Relaxed structures from a DFT study of the reaction CH3OH* → CH2OH* + H* on Mo(321) precovered with 2.7 CH2CHCH2 per nm²

They can include metastable forms and reference structures, such as a clean host or a free molecule. Learned potentials proposed many of the starting structures, and made any amorphous part.

A slab (C9H15Mo66), relaxed in rev-vdW-DF2 with the first 30 atoms held:
90
Lattice="9.9571 0 0 -1.9914 11.1768 0 0 0 25" pbc="T T F"
Mo 0 0 6
Mo 7.966 1.863 6
Mo 5.974 3.726 6
Mo 3.983 5.588 6
Mo 1.991 7.451 6
Mo 0 9.314 6
Mo 2.987 0.532 6.841
Mo 0.996 2.395 6.841
Mo 8.961 4.258 6.841
Mo 6.97 6.121 6.841
Mo 4.978 7.983 6.841
Mo 2.987 9.846 6.841
Mo 5.974 1.065 7.683
Mo 3.983 2.927 7.683
Mo 1.991 4.79 7.683
Mo 0 6.653 7.683
Mo 7.966 8.516 7.683
Mo 5.974 10.379 7.683
Mo 8.961 1.597 8.525
Mo 6.97 3.46 8.525
Mo 4.978 5.322 8.525
Mo 2.987 7.185 8.525
Mo 0.996 9.048 8.525
Mo -0.996 10.911 8.525
Mo 3.983 0.266 9.366
Mo 1.991 2.129 9.366
Mo 0 3.992 9.366
Mo 7.966 5.854 9.366
Mo 5.974 7.717 9.366
Mo 3.983 9.58 9.366
Mo 6.994 0.799 10.224
Mo 4.984 2.674 10.237
Mo 3.011 4.516 10.218
Mo 1.011 6.386 10.219
Mo -0.972 8.261 10.21
Mo 6.992 10.123 10.214
Mo 7.994 3.179 11.044
Mo 4.016 6.881 11.026
Mo 0.038 10.635 11.04
Mo 0.042 1.317 11.076
Mo 6.005 5.03 11.074
Mo 2.03 8.763 11.057
Mo 2.994 1.875 11.92
Mo 1.019 3.73 11.898
Mo -0.992 5.582 11.87
Mo 7.007 7.44 11.888
Mo 5.007 9.299 11.908
Mo 3 11.167 11.883
Mo 0.001 7.973 12.739
Mo 7.995 0.508 12.769
Mo 6.037 2.322 12.755
Mo 2.005 6.103 12.751
Mo 7.986 9.851 12.761
Mo 4.002 4.253 12.912
Mo 1.047 1.056 13.486
Mo 8.971 2.951 13.493
Mo 6.974 4.779 13.491
Mo 4.998 6.712 13.512
Mo 2.98 8.491 13.454
Mo 1.017 10.366 13.498
Mo 7.99 7.224 14.221
Mo 5.968 9.043 14.249
Mo 4.057 1.651 14.298
Mo -0.062 5.443 14.287
Mo 3.906 10.869 14.318
Mo 1.813 3.478 14.393
C 5.052 4.989 15.053
C 4.034 3.867 15.173
C 0.183 2.109 15.447
H 6.082 4.601 15.366
H 9.009 2.321 15.483
C 2.206 9.473 15.455
H 1.105 9.777 15.542
H 0.308 1.019 15.666
H 4.606 3.009 15.668
C 4.748 6.303 15.671
H 2.256 8.387 15.697
H 3.261 4.17 15.922
H 3.731 6.404 16.069
C 4.837 0.553 16.236
C 0.653 4.4 16.231
H -0.467 4.604 16.229
H 3.728 0.797 16.276
C 0.958 2.981 16.328
C 3.09 10.3 16.28
H 5.513 6.668 16.369
H 5.404 1.168 16.943
H 1.155 5.066 16.945
H 3.718 9.842 17.048
H 1.571 2.565 17.134
